DFT results

We ran RPBE on the (102) facet of Rh-Pd compound RhPd2 (I4/mmm) and found that its surface energy is 1.39 J/m2.